First-principles data

crystal & space group & functional & volume [Å³ per atom] \\
\hline
Pb5C4Ge & R3m & PET-OMAD-S (machine-learned potential) & 20.5 \\
Bi3SbSe3Te3 & R3m & PET-OMat-S+D3(BJ) (machine-learned potential) & 30.5 \\